Simulation summary

compound  space group  functional  result
Ba2RhPdZn6  Fm-3m  r2SCAN  number of electrons in occupied 5p states per Ba atom 6.0; band center ε_5p − EF of occupied Ba states -14.25 eV; number of electrons in occupied 4d states per Rh atom 8.9; band center ε_4d − EF of occupied Rh states -2.57 eV; number of electrons in occupied 4d states per Pd atom 9.6; band center ε_4d − EF of occupied Pd states -3.51 eV
Sc4Ru2Zn  R-3m  r2SCAN  imaginary part of the dielectric constant due to interband transitions at 0.5 eV 41; imaginary part of the dielectric constant due to interband transitions at 0.75 eV 24; imaginary part of the dielectric constant due to interband transitions at 1 eV 30; imaginary part of the dielectric constant due to interband transitions at 1.25 eV 32; imaginary part of the dielectric constant due to interband transitions at 1.5 eV 27; imaginary part of the dielectric constant due to interband transitions at 2 eV 22
NpOsPN  P4/nmm  r2SCAN  saturation magnetization 0.53 T; spin polarization at the Fermi level 64 %
KTlSr2Br6  R3, No. 146  r²SCAN+rVV10  K-site Vzz 0.75 ×10²¹ V/m²; K quadrupolar asymmetry parameter ηQ 0.00; magnitude of CQ(K) 1.09 MHz; highest NQR transition frequency for K 0.545 MHz; Tl-site Vzz 4.15 ×10²¹ V/m²; Tl quadrupolar asymmetry parameter ηQ 0.00
BaPdAuBi2  P21/m, No. 11  r²SCAN+rVV10  CIELAB lightness L* 74; CIELAB a* -1; b* 0.00; metric chroma C*ab 1
Ti2In5  P4/mbm, No. 127  r2SCAN  d(log moment)/d(log volume) 2.14; bulk modulus under hydrostatic loading 79.3 GPa
MgPd3Au2  P-62m  r2SCAN  shear modulus 43.7 GPa; E 119 GPa; Poisson ratio 0.37; theoretical density 12.8 g/cc; bulk modulus under hydrostatic loading 147 GPa; A^U 0.29
Ca2MgGe2O7  P-421m  r2SCAN  shear modulus 19.4 GPa; E 54.1 GPa; Poisson ratio 0.39; theoretical density 3.67 g/cc; bulk modulus under hydrostatic loading 85.4 GPa; A^U 5.8